DFT results

crystal, space group, functional, result
Al2Zn2Ca, P4/mmm, DFT-PBEsol, "single-crystal elastic constant C33 117.2 GPa; single-crystal elastic constant C44 52.85 GPa; direction-averaged ω_p 6.035 eV; free-carrier plasma energy in the ab plane 6.367 eV; Drude plasma frequency for light polarized along c 5.310 eV; bulk resistivity × MFP, directional mean 12.91 10⁻¹⁶ Ω m²"
Sn2Ca2SiP, P4mm, DFT-PBEsol, "single-crystal elastic constant C33 92.34 GPa; single-crystal elastic constant C44 16.75 GPa; direction-averaged ω_p 3.605 eV; free-carrier plasma energy in the ab plane 4.003 eV; Drude plasma frequency for light polarized along c 2.635 eV; bulk resistivity × MFP, directional mean 23.56 10⁻¹⁶ Ω m²"
Cd2SnSiBi4, I-4, DFT-PBEsol, single-crystal elastic constant C33 49.31 GPa; single-crystal elastic constant C44 18.39 GPa; highest Γ-point phonon frequency of the simulation cell 283.8 cm-1; ν_H 0.345; longitudinal wave velocity of the polycrystalline aggregate 2.836 km s⁻¹; polycrystalline shear wave velocity 1.380 km s⁻¹
CdLa2SiO6, R-3, DFT-PBEsol, single-crystal elastic constant C33 263.2 GPa; single-crystal elastic constant C44 31.23 GPa; ν_H 0.375; longitudinal wave velocity of the polycrystalline aggregate 5.582 km s⁻¹; polycrystalline shear wave velocity 2.495 km s⁻¹; Debye characteristic temperature from elastic data 364.2 K